Computed values

Within DSH, a Co_{Mo} center in tetragonal barium molybdate (site fraction 1/4) (remark: doubtful: the run may have ended in a false, metastable or unconverged electronic or spin state) is found to have a calculated largest Eg near the Fermi energy of 4.053 eV, a calculated energy gap between occupied and unoccupied states of 4.053 eV and a maximum local spin moment of 3.331 μB. When undoped BaMoO4 (scheelite, I41/a) is measured, the optical gap is 4.3 eV (powder, solid-state synthesis at 900 C, crystallite size 154 nm, UV-Vis absorption).